Computed values

Calculations on a K(Si) center in silicon carbodiimide nitride [Aea2, #41] with r2SCAN with HSE06 band edges (remark: an unsure finite-size correction; the host's gap may be too narrow) yield a transition level above valence band (+3/+1) of 1.14 eV, a transition level below conduction band (+3/+1) of 4.64 eV, a transition level above valence band (-2/-3) of 2.87 eV and a transition level below conduction band (-2/-3) of 2.91 eV. Calculations on Sb at an Ru site in a-Ru50Zr50 (averaged over sites) with r²SCAN (remark: a learned potential made the glass) yield a Bader charge of Sb of -0.90 e, a Bader volume of Sb of 24.2 Å³, a magnetic moment of Sb of 0 μB and a distance from Sb to its nearest atom of 2.69 Å. Calculations on an O atom (neighbours Ga at 1.88 Å (which has 4 O), Ga at 2.00 Å (4 O), Zn at 2.12 Å (5 O), In at 2.29 Å (5 O)) in amorphous oxide with a metal composition of In:Ga:Zn = 1:3:2 (quenched, defect-free, sample ID 6, 1 eV broadening applied, energy calibrant: measured ZnO peak) with r2SCAN with half a core hole (remark: not checked against measurements; a learned potential made the glass) yield a peak cross-section of the O K-edge absorption (1st of 2 peaks) of 1.34 Mb and a peak cross-section of the O K-edge absorption (2nd of 2 peaks) of 1.13 Mb. Calculations on the reaction Rh(acac)(cod)* → Rh(cyclo[CCH2CH2CHCHCH2CH2CH])(acac)* + H* on Rh(211) precovered with 5.6 CH3 per nm² (1.78 nm² cell, acac: acetylacetonate, cod: 1,5-cyclooctadiene) with harmonic transition-state theory on optB88-vdW//rev-vdW-DF2 (remark: the same calculation in rev-vdW-DF2 missed its lab check on clean surfaces' barriers; may be too fast, as any rise to the separated fragments isn't counted) yield a log10 of the forward rate constant in s⁻¹ (200 °C) of 9.3, a log10 of the forward rate constant in s⁻¹ (300 °C) of 9.9, a log10 of the forward rate constant in s⁻¹ (400 °C) of 10.3 and a log10 of the reaction probability per collision from the gas (300 °C, if the layer doesn't block it) of -0.3. With r2SCAN on HSE06 geometries, we obtain for a Hf(Al)-V(Al) pair in alpha-aluminum oxide [R-3c, #167] (charge -3, spin 1/2, about C1 symmetry, nucleus: O with 3 Al at 1.81 to 1.93 Å and 1 Hf at 2.15 Å, 2.15 Å from the atom with the most spin) (remark: in a test radical the isotropic part was over 25% off the all-electron value) an isotropic ¹⁷O hyperfine coupling a of -2.26 MHz and an axial ¹⁷O hyperfine coupling b (A∥ = a + 2b) of -3.94 MHz. Calculations on the reaction Li* + F* + CF3COOH(g) → Li(CF3COO)* + HF(g) at a top Li atom (originally bonded to 5 F) on (100) surface of LiF (A = 1.18 nm² per surface cell) with ωB97M-V//r2SCAN+rVV10 (remark: not checked against measurements) yield a reaction energy of the ligand's uptake of 0.26 eV. With RPBE//rev-vdW-DF2, we obtain for the reaction SiH2Cl2* → SiH2Cl* + Cl* on Si-terminated IrSi(011) (axes b < a < c) precovered with 8.9 Cl per nm² (lateral cell area: 1.57 nm²) (remark: the layer rearranges into a higher form than its reference, and a lower one may exist) a reverse activation barrier from the separately adsorbed products of 0.45 eV and an energy of the transition state relative to the gas-phase reactant of 2.27 eV. Calculations on the aqueous cleavage of the Ti-O bond of Ti(OH)3-OTi(OH)3 (a cluster model of TiO2) by water (3 further explicit waters, in pure water, hydrolysis) with LC-ωPBE-D3(BJ)/SMD//B3LYP-D4 (remark: this method missed its lab check; includes the metal's uptake of water; the metal may hold too few waters; forms with a further bridge, which can be much lower, were left out) yield a Gibbs energy of the reactant complex relative to the separated reactants (25 °C) of 4.2 kJ/mol, a Gibbs energy of the transition state relative to the separated reactants (Ti-O breaks, 25 °C) of 39.2 kJ/mol and a Gibbs energy of the product complex relative to the separated reactants (25 °C) of 26.9 kJ/mol. With HSE, we obtain for a Cd(Ga) center in zinc-blende gallium(III) phosphide [F-43m, #216] (lowest-energy configuration for each charge state) (remark: not checked against measurements) a change in formation energy at a hydrostatic volume change of -1.5% (charge -1, Fermi level at the valence band top) of 74 meV, a change in formation energy at a hydrostatic volume change of +1.5% (charge -1, Fermi level at the valence band top) of -72 meV, a change in formation energy at -2% biaxial strain in the (001) plane (charge -1, Fermi level at the valence band top) of 24 meV, a change in formation energy at +2% biaxial strain in the (001) plane (charge -1, Fermi level at the valence band top) of -253 meV, a change in formation energy at -1% strain under uniaxial stress along [110] (charge -1, Fermi level at the valence band top) of -34 meV and a change in formation energy at +1% strain under uniaxial stress along [110] (charge -1, Fermi level at the valence band top) of -62 meV. Calculations on a C atom (in C2H6In; bonded to 3 H and In; one of 2 alike) of the adsorbed product of the step O-H* + InMe3 → O-InMe2* + CH4 on hydroxyl-covered m-HfO2(-111) with terminal OH at 2.3/nm², bridging OH at 2.3/nm² and H2O at 2.3/nm² (adsorbate coverage of 0.76 per nm²) with r2SCAN+rVV10 (remark: the product may have lower forms) yield a bond length C-H of 1.09 Å, a bond length C-In of 2.15 Å and a height above the adsorbate-free surface's top heavy atom of 2.5 Å. With r2SCAN+rVV10//rev-vdW-DF2, we obtain for the reaction Si3H8* → SiH3SiH2* + SiH3* on Ni/Si-terminated NiSi(111) precovered with 1.9 dmap per nm² (1.54 nm² cell, dmap: 1-dimethylamino-2-propoxide) (remark: the same calculation in rev-vdW-DF2 missed its lab check on clean surfaces' barriers; the layer has a lower arrangement that the search missed; getting through the layer probably has a higher barrier; only an estimate, as no saddle converged) a reverse activation barrier from the separately adsorbed products of 1.91 eV and an energy of the transition state relative to the gas-phase reactant of -0.15 eV. With r2SCAN+rVV10, we obtain for wurtzite GaN with Ca on 18.8% of the cation sites and compensating vacancies on 6.25% of the N sites (stress-free, one quasi-random Ga39Ca9N45 cell) (remark: this method missed its lab check) an optical permittivity perpendicular to c of 6.11 and an optical permittivity along c of 6.20. Calculations on a neutral V(Si) center in titanium monosilicide [Pnma, #62] (Δμi ≤ 0 and vacancy E_f ≥ 0 as the only bounds on the rich limits, no limits from other compounds) with r²SCAN (remark: not checked against measurements) yield a formation energy (Ti-rich) of 1.21 eV and a formation energy (Si-rich) of 2.82 eV. Calculations on a pair of boron and nitrogen interstitials in ruthenium metal [P63/mmc, #194] (supercell: 96 sites, separation: 2.70 Å, shared host neighbors: 2, Ru neighbors: 6 for B, 6 for N) with PBEsol on rescaled r2SCAN geometries (remark: not checked against measurements; may not be converged with the cell's size) yield a binding energy (positive if they attract) of -0.261 eV. Calculations on polar orthorhombic (Pca2_1) HfO2, Mg on 3.12% of cation sites, compensating O vacancies on 1.56% of O sites, uncompensated O vacancies on 1.56% of O sites (zero external stress, single Hf31MgO62 SQS cell, lowest-lying free (unconstrained) switching path found, 32-f.u. cell) with r²SCAN (remark: not checked against measurements; may be too high; a path that begins at a vacancy wasn't tried) yield a switching barrier of 59.8 meV per formula unit. With rev-vdW-DF2, we obtain for SiH3OCH(CH3)2 adsorbed on the Si/Ti-terminated Ti5Si3(0001) surface (remark: the program warned about an electronic state) a longest Si-H bond length within the adsorbate of 1.66 Å. With optB88-vdW//rev-vdW-DF2, we obtain for the reaction Ti(C6H6)2* → Ti(cyclo[CCHCHCHCHCH])(C6H6)* + H* on Si-terminated C54-TiSi2(111) precovered with 13.2 H per nm² (lateral cell area: 1.82 nm²) (remark: the same calculation in rev-vdW-DF2 missed its lab check on clean surfaces' barriers; the surface itself rearranges; the layer rearranges into a lower form than its reference; the layer has a lower arrangement that the search missed; counts from the reactant's rearranged layer; the search may have missed a lower arrangement of the layer; may include a further rebuilding of the surface) an activation barrier from the adsorbed reactant of 1.03 eV. Calculations on a V(Al)-V(N) pair in 2H-aluminum nitride (spin-polarized, total moment 0 μB at charge state +2 and 1 μB at charge state +1) with HISS (remark: the spin is unsure; may be a broken-symmetry spin state; such values missed their lab check) yield a relaxation energy (charge +2, from the geometry of charge +1) of 0.87 eV, a Huang Rhys factor (charge +2, from the geometry of charge +1) of 13, an effective phonon energy (charge +2, along the +2/+1 configuration coordinate) of 59 meV, a relaxation energy (charge +1, from the geometry of charge +2) of 0.90 eV, a Huang Rhys factor (charge +1, from the geometry of charge +2) of 13 and an effective phonon energy (charge +1, along the +2/+1 configuration coordinate) of 62 meV. Calculations on an O atom (neighbours Ga at 1.83 Å (which has 4 O), Ga at 1.94 Å (5 O), Ga at 1.96 Å (4 O); 2.61 Å from the defect) at an O vacancy holding two H (charge 0; as two H on metals; the missing O was bonded to 3 Ga; nearest metals Ga at 1.8 Å, Ga at 2.1 Å, Ga at 2.2 Å, Ga at 3.1 Å and Zn at 3.4 Å) in amorphous Ga-Zn oxide (Ga:Zn = 5:1) with LAK on r2SCAN geometries (remark: such values missed their lab check; a learned potential made the glass) yield a quadrupole coupling C_Q of ¹⁷O of 5.26 MHz and a field-gradient asymmetry η of 0.50. With r²SCAN, we obtain for an O atom (neighbours Zn at 1.98 Å (which has 4 O), Zn at 2.01 Å (4 O), Zn at 2.02 Å (4 O), Zn at 2.14 Å (4 O), Zn at 2.24 Å (4 O); 2.37 Å from the defect) at an O vacancy (charge +2; the missing O was bonded to 4 Zn; nearest metals Zn at 1.7 Å, Zn at 2.4 Å, Zn at 2.7 Å, Zn at 2.9 Å and In at 3.1 Å) in amorphous indium-zinc oxide (1:5 In:Zn) (remark: such values missed their lab check; a learned potential made the glass; includes a lasting rearrangement of the glass) a quadrupole coupling C_Q of ¹⁷O of 1.61 MHz and a field-gradient asymmetry η of 0.74. Calculations on the reaction (O)2GaMe* + H2O → (O)2Ga(OH)* + CH4 (co-reactant's ligand exchange; following O-H* + GaMe3 → O-GaMe2* + CH4 and then O-H* + O-GaMe2* → (O)2GaMe* + CH4; the grafted Ga is bonded to two O of the surface) on amorphous SiO2 with a surface OH density of 4.1 nm⁻² (lateral cell size 1.45 nm²) with HSE06-D3(BJ)//r2SCAN+rVV10 with a CCSD(T) cluster correction (remark: r2SCAN+rVV10 missed its lab check on barriers; one patch of a glass that a learned potential made) yield an activation barrier (from the adsorbed state) of 1.90 eV, a transition-state energy (relative to the separated reactants) of 0.87 eV and a reverse barrier (from the adsorbed products) of 1.62 eV. With r²SCAN, we obtain for an O atom (bonded to 2 In and 1 Ga; 3.82 Å from the defect) at interstitial H (charge +1; as a hydroxyl; nearest metals Ga at 2.4 Å, In at 2.6 Å, In at 2.6 Å, In at 2.7 Å and In at 2.9 Å) in amorphous indium-gallium oxide (1:1 In:Ga) (remark: such values missed their lab check; a learned potential made the glass) a quadrupole coupling C_Q of ¹⁷O of 3.75 MHz and a field-gradient asymmetry η of 0.67. With r²SCAN, we obtain for α-Ga2O3 (R-3c) with Ta on 3.12% of the Ga sites (1.3×10²¹ cm⁻³) (periodic array of neutral dopants, at the undoped r2SCAN lattice, site symmetry 1, no spin-orbit coupling) (remark: not checked against measurements; another form is close in energy, and other methods may prefer it) a shift of the valence band edge on doping (aligned at the host's cores) of -0.063 eV, a spectral weight kept by the valence band edge of 95 %, a share of the valence band edge on Ta of 0.1 %, a spin splitting of the valence band edge (minority minus majority) of 0.005 eV, a shift of the conduction band edge on doping (aligned at the host's cores) of 0.035 eV and a spectral weight kept by the conduction band edge of 98 %. With r2SCAN on HSE06 geometries, we obtain for Co on Zr's site in monoclinic ZrO2 [P21/c] (charge -2, spin 3/2, about C1 symmetry, nucleus: Co with 6 O at 2.06 to 2.32 Å, part of the defect and with the most spin) (remark: transition-metal guests' couplings missed their lab check; the orbital term is left out, and may be large; in a test radical the isotropic part was over 25% off the all-electron value) an isotropic ⁵⁹Co hyperfine coupling a of -153 MHz and an axial ⁵⁹Co hyperfine coupling b (A∥ = a + 2b) of 14.5 MHz. Calculations on an O atom (bonded to 3 In and 1 Ga; 2.69 Å from the defect) at an O vacancy (charge 0; the missing O was bonded to 3 In and 1 Ga; nearest metals Ga at 1.8 Å, In at 2.0 Å, In at 2.0 Å, In at 2.8 Å and In at 3.6 Å) in amorphous indium-gallium oxide (1:2 In:Ga) with LAK on r2SCAN geometries (remark: such values missed their lab check; a learned potential made the glass) yield a quadrupole coupling C_Q of ¹⁷O of 2.51 MHz. With rev-vdW-DF2, we obtain for dissociation of adsorbed Co(CH2CHCH) into Co* and CH2CHCH* on Co/Si-terminated CoSi2(110) (remark: this method puts whole depositions too far uphill) a reaction energy (each species adsorbed separately) of -0.74 eV. With r2SCAN-D4/SMD//B3LYP-D4 with no outer waters, we obtain for the reaction of [Hg(C2H8N2)(H2O)3]²⁺ with C2H8N2 in water to give [Hg(C2H8N2)2]²⁺ and 3 H2O (ligand, in any protonation state: ethylenediamine) (remark: the same calculation in ωB97M-V/SMD missed its lab check; the method's mean absolute error on like measurements is 10.1 log units) a log10 of the binding constant at 25 °C of 17.1. With r2SCAN+rVV10, we obtain for the etch step (*Si)(*SiH)2SiH + H2O2(g) → (*SiH)2SiH(OH) + *Si(OH) (H2O2 breaking the Si-Si back bond) on (110) surface of silicon with every outermost atom terminated by a single hydrogen atom (1.25 nm² slab model) a length of the new Si-O bond in the product (shorter of two) of 1.66 Å and a length of the new Si-O bond in the product (longer of two) of 1.68 Å. Calculations on a Zn atom (neighbours O at 1.94, 1.97 and 1.98 Å; H at 1.66 Å; nearest metal Zn at 2.86 Å; 1.66 Å from the defect) at an O vacancy holding one H (charge -1; as H on metal; the missing O was bonded to 2 In and 2 Zn; nearest metals Zn at 1.9 Å, In at 2.1 Å, Zn at 2.4 Å, In at 2.5 Å and Zn at 2.9 Å) in amorphous indium-zinc oxide (1:2 In:Zn) with r²SCAN (remark: not checked against measurements; a learned potential made the glass; it may ionize in a larger cell; metals trap two of the electrons, and in HSE06 such forms are almost never as stable as charge +1; includes a lasting rearrangement of the glass; without the cell's charged background, about 0.2 eV higher per unit of positive charge; with the core hole its sign may differ) yield an initial-state Zn 1s binding-energy shift (relative to its element's mean in the defect-free film) of 0.64 eV and an initial-state Zn 1s binding-energy shift (relative to the same atom without the defect) of 0.63 eV. With r2SCAN+rVV10, we obtain for the Ru/o-HfO2/Ru stack in short circuit ((111)-oriented Pca2_1 film, (0001)-oriented metal) (6 cation planes thick, hcp Ru strained to fit the film, abrupt single-domain model, polarization counted from cubic fluorite, with 1 O added for each outermost cation at its top interface, polarized toward the top interface) (remark: not checked against measurements) an out-of-plane electric field in the film (negative if it opposes the polarization) of 5.9 MV/cm. Calculations on S replacing O near the interface of amorphous HfO2 on a single MoS2 layer (1.4 Å from interface 2 in a-HfO2, coordinated by 3 Hf) with HISS (remark: one site in one model; a nearby site is lower; a lower state of another sort isn't counted; includes a wider rearrangement of the stack; the same calculation in HSE06 missed its lab check) yield an effective correlation energy U (charge +2) of 2.61 eV. Calculations on a free-standing (111) slab, 1.18 nm thick, of molybdenum [Im-3m, #229] (slab of 13 atomic layers, ordered N adlayer (5.8 atoms/nm²) on the top surface) with r²SCAN (remark: this method missed its lab check on elements' work functions) yield a work function (mean of the top and bottom faces) of 3.98 eV.